Simulation summary

r2SCAN+SOC gives the (101) surface of TiTa4Mo5 (space group P4/mmm) (9.4 Å film) (remark: doubtful: it includes the strain energy of another functional's geometry) a surface energy of 3.15 J/m². HSE06 hybrid DFT predicts that a (11-20)-oriented Ti2NSb surface (space group P63/mmc) (8.0 Å thin film) (remark: doubtful: it includes the strain energy of another functional's geometry) has a surface energy of 1.39 J/m². PET-MAD-S 1.6 (machine-learned potential) gives the (110) surface of MoP (space group I41md) (6.8 Å film) a surface energy of 1.98 J/m². SOGGA gives a (110)-oriented Sr4ZnIn surface (space group P4/mmm) (11.2 Å thin film) (remark: doubtful: it includes the strain energy of another functional's geometry) a surface energy of 0.51 J/m². HSE12s gives a (110)-oriented Y3ZnGa2 surface (space group P4/mmm) (5.0 Å thin film) (remark: doubtful: it includes the strain energy of another functional's geometry) a surface energy of 1.12 J/m². HSE06 hybrid DFT gives a (11-20)-oriented Hf2Ta2CN3 surface (space group P-3m1) (7.7 Å thin film) (remark: doubtful: it includes the strain energy of another functional's geometry) a surface energy of 2.88 J/m². r2SCAN+rVV10 predicts that a (100)-oriented Sr2IrNiO6 surface (space group I4/m) (8.2 Å thin film) (remark: doubtful: it includes the strain energy of another functional's geometry) has a surface energy of 1.68 J/m². TM predicts that a (100)-oriented Fe2PtNi surface (space group I-4m2) (7.3 Å thin film) (remark: doubtful: it includes the strain energy of another functional's geometry) has a surface energy of 2.76 J/m². PET-MAD-S 1.6 (machine-learned potential) gives a (10-10)-oriented Mg5Y surface (space group R32) (4.8 Å thin film) a surface energy of 0.74 J/m². PBEsol+D3 gives the (110) surface of BaB6 (space group Pm-3m) (6.0 Å film) (remark: doubtful: it includes the strain energy of another functional's geometry) a surface energy of 2.93 J/m². PET-MAD-S 1.6 (machine-learned potential) predicts that a (100)-oriented Cd2ZnTe3 surface (space group C2) (6.7 Å thin film) has a surface energy of 0.33 J/m². r2SCAN meta-GGA predicts that the (100) surface of Sn5SSe4 (space group I4/mmm) (8.4 Å film) has a surface energy of 0.12 J/m². SevenNet-0 (machine-learned potential) predicts that the (010) surface of PbS (space group P21/m) (4.0 Å film) has a surface energy of 0.17 J/m². HSE12 gives a (10-10)-oriented Ta2Ni3Ge surface (space group P63/mmc) (8.4 Å thin film) (remark: doubtful: it includes the strain energy of another functional's geometry) a surface energy of 2.63 J/m². DFT (PBEsol) gives the (100) surface of W2TiVO8 (space group Imm2) (10.1 Å film) a surface energy of 0.94 J/m². MACE-MPA-0 (machine-learned potential) predicts that a (110)-oriented BaUTe4 surface (space group C2/m) (11.1 Å thin film) has a surface energy of 0.38 J/m².